* MgPt6Al in P4/mmm, No. 123: r2SCAN imaginary part of the dielectric constant due to interband transitions at 3 eV 14, imaginary part of the dielectric constant due to interband transitions at 5 eV 6.4
* WFe2Zn in Fm-3m, No. 225: r2SCAN imaginary part of the dielectric constant due to interband transitions at 3 eV 26, imaginary part of the dielectric constant due to interband transitions at 5 eV 7.8
* YNiCu4 in P-6m2, No. 187: r2SCAN imaginary part of the dielectric constant due to interband transitions at 0.5 eV 129, imaginary part of the dielectric constant due to interband transitions at 0.75 eV 61, imaginary part of the dielectric constant due to interband transitions at 1 eV 28, imaginary part of the dielectric constant due to interband transitions at 1.25 eV 18, imaginary part of the dielectric constant due to interband transitions at 1.5 eV 15, imaginary part of the dielectric constant due to interband transitions at 2 eV 16
* zircon-type EuCrO4: r2SCAN imaginary part of the dielectric constant due to interband transitions at 0.5 eV 11, imaginary part of the dielectric constant due to interband transitions at 0.75 eV 7.2, imaginary part of the dielectric constant due to interband transitions at 1 eV 2.4, imaginary part of the dielectric constant due to interband transitions at 1.25 eV 0.87, imaginary part of the dielectric constant due to interband transitions at 1.5 eV 0.29, imaginary part of the dielectric constant due to interband transitions at 2 eV 0.63
* Mo3Rh4 in Immm: r2SCAN imaginary part of the dielectric constant due to interband transitions at 0.5 eV 103, imaginary part of the dielectric constant due to interband transitions at 0.75 eV 65, imaginary part of the dielectric constant due to interband transitions at 1 eV 63, imaginary part of the dielectric constant due to interband transitions at 1.25 eV 52, imaginary part of the dielectric constant due to interband transitions at 1.5 eV 54, imaginary part of the dielectric constant due to interband transitions at 2 eV 41
* Pd4SnSb3 in Imm2: r2SCAN imaginary part of the dielectric constant due to interband transitions at 0.5 eV 75, imaginary part of the dielectric constant due to interband transitions at 0.75 eV 45, imaginary part of the dielectric constant due to interband transitions at 1 eV 35, imaginary part of the dielectric constant due to interband transitions at 1.25 eV 28, imaginary part of the dielectric constant due to interband transitions at 1.5 eV 26, imaginary part of the dielectric constant due to interband transitions at 2 eV 16
* Mg3ZnAl3Ge2 in P-62m, No. 189: r2SCAN imaginary part of the dielectric constant due to interband transitions at 0.5 eV 88, imaginary part of the dielectric constant due to interband transitions at 0.75 eV 25, imaginary part of the dielectric constant due to interband transitions at 1 eV 12, imaginary part of the dielectric constant due to interband transitions at 1.25 eV 29, imaginary part of the dielectric constant due to interband transitions at 1.5 eV 40, imaginary part of the dielectric constant due to interband transitions at 2 eV 41
* BaPd4In6 in P-6m2, No. 187: r2SCAN imaginary part of the dielectric constant due to interband transitions at 0.5 eV 107, imaginary part of the dielectric constant due to interband transitions at 0.75 eV 76, imaginary part of the dielectric constant due to interband transitions at 1 eV 39, imaginary part of the dielectric constant due to interband transitions at 1.25 eV 28, imaginary part of the dielectric constant due to interband transitions at 1.5 eV 23, imaginary part of the dielectric constant due to interband transitions at 2 eV 13
* NbFeIrAl in F-43m, No. 216: r2SCAN imaginary part of the dielectric constant due to interband transitions at 3 eV 26, imaginary part of the dielectric constant due to interband transitions at 5 eV 13
* TaNbW in C2/m, No. 12: r2SCAN imaginary part of the dielectric constant due to interband transitions at 0.5 eV 53, imaginary part of the dielectric constant due to interband transitions at 0.75 eV 36, imaginary part of the dielectric constant due to interband transitions at 1 eV 37, imaginary part of the dielectric constant due to interband transitions at 1.25 eV 22, imaginary part of the dielectric constant due to interband transitions at 1.5 eV 19, imaginary part of the dielectric constant due to interband transitions at 2 eV 21
* BaAg2InSn in Imm2, No. 44: r2SCAN imaginary part of the dielectric constant due to interband transitions at 3 eV 12, imaginary part of the dielectric constant due to interband transitions at 5 eV 4.6
* Co2IrSi in F-43m, No. 216: r2SCAN imaginary part of the dielectric constant due to interband transitions at 3 eV 12, imaginary part of the dielectric constant due to interband transitions at 5 eV 9.6